DFT results

Task: estimate the r2SCAN result for Ba₂CdO₇Si₂ in P-42₁m.
Answer: hole mass (in the ab plane) 4.3 m_e and hole mass (along c) 1.6 m_e

Task: estimate the r2SCAN result for O₅RbSbSr₂ in Immm.
Answer: hole mass (along b) 1.7 m_e, hole mass (along c) 6.0 m_e and hole mass (along a) 15 m_e

Q: What does r²SCAN+rVV10 give for C9H19ClN2O2S2Si in Pc?
A: The hole mass (along c) is 2.0 m_e and the hole mass (along b) is 11 m_e.

Task: estimate the r2SCAN result for Li3NdHo2Se6 in C2/m.
Answer: hole mass (normal to the ab plane) 0.35 m_e, hole mass (along b) 1.9 m_e and hole mass (along a) 1.9 m_e

Q: What does r²SCAN+rVV10 give for H₅KRb₄ in Immm?
A: The hole mass (along a) is 1.1 m_e, the hole mass (along b) is 1.3 m_e and the hole mass (along c) is 2.0 m_e.

Task: estimate the r2SCAN result for Ba₅N₆Si₂ in C2/m.
Answer: hole mass (at 13° from [10−1]) 0.85 m_e, hole mass (along b) 2.5 m_e and hole mass (at 24° from [101]) 3.2 m_e

Task: estimate the r2SCAN result for Rb2Au(HF2)F4 in I4/mmm.
Answer: hole mass (along c) 0.45 m_e

Task: estimate the r²SCAN+rVV10 result for Cd2Br3F in C2/m.
Answer: hole mass (along b) 0.47 m_e, hole mass (normal to the bc plane) 9.2 m_e and hole mass (along c) 37 m_e

Q: What does r2SCAN give for CeGdS₃ in Pnma?
A: The hole mass (along b) is 12 m_e, the hole mass (along a) is 29 m_e and the hole mass (along c) is 41 m_e.

Q: What does r2SCAN give for B₂O₄Sr in P2₁/c?
A: The hole mass (along [10−1]) is 6.4 m_e, the hole mass (along b) is 9.2 m_e and the hole mass (at 5° from [101]) is 11 m_e.

Q: What does r2SCAN give for IrO₆RuSn in P4₂nm?
A: The hole mass (in the ab plane) is 1.9 m_e and the hole mass (along c) is 3.6 m_e.

Task: estimate the r²SCAN+rVV10 result for Ba2Sb4SiS10 in P42/mbc.
Answer: hole mass (in the ab plane) 1.2 m_e and hole mass (along c) 0.76 m_e